With r²SCAN, we obtain for monoclinic ErBO3 (space group #15) a mean Bader basin volume V_Bader of Er of 12.3 Å3, a mean Bader basin volume V_Bader of B of 1.2 Å3 and a mean Bader basin volume V_Bader of O of 13.2 Å3. With r2SCAN+rVV10, we obtain for triclinic C12H14N4O4 (space group #2) a mean Bader basin volume V_Bader of C of 8.8 Å3, a mean Bader basin volume V_Bader of H of 6.1 Å3, a mean Bader basin volume V_Bader of O of 15.4 Å3 and a mean Bader basin volume V_Bader of N of 10.0 Å3. With r²SCAN, we obtain for NaMgAlCl6 (space group P-31c) a mean Bader basin volume V_Bader of Na of 9.7 Å3, a mean Bader basin volume V_Bader of Mg of 5.5 Å3, a mean Bader basin volume V_Bader of Al of 4.2 Å3 and a mean Bader basin volume V_Bader of Cl of 31.0 Å3. Calculations on monoclinic Rb2MoCl2F4 (space group #12) with r2SCAN+U yield a mean Bader basin volume V_Bader of Rb of 26.8 Å3, a mean Bader basin volume V_Bader of Mo of 11.1 Å3, a mean Bader basin volume V_Bader of Cl of 31.9 Å3 and a mean Bader basin volume V_Bader of F of 16.8 Å3. With r²SCAN, we obtain for rhombohedral Mg12RhZn6 (space group #148) a mean Bader basin volume V_Bader of Mg of 8.9 Å3, a mean Bader basin volume V_Bader of Rh of 34.7 Å3 and a mean Bader basin volume V_Bader of Zn of 35.5 Å3. With r²SCAN, we obtain for cubic Pd2ZrGa (space group #225) a mean Bader basin volume V_Bader of Pd of 19.1 Å3, a mean Bader basin volume V_Bader of Zr of 12.9 Å3 and a mean Bader basin volume V_Bader of Ga of 14.8 Å3. Calculations on cubic VFeRu2 (space group #225) with r²SCAN yield a mean Bader basin volume V_Bader of V of 9.2 Å3, a mean Bader basin volume V_Bader of Fe of 10.3 Å3 and a mean Bader basin volume V_Bader of Ru of 16.8 Å3. Calculations on tetragonal La2MnPt4Sb3 (space group #115) with r²SCAN yield a mean Bader basin volume V_Bader of La of 22.6 Å3, a mean Bader basin volume V_Bader of Mn of 13.7 Å3, a mean Bader basin volume V_Bader of Pt of 24.6 Å3 and a mean Bader basin volume V_Bader of Sb of 21.3 Å3.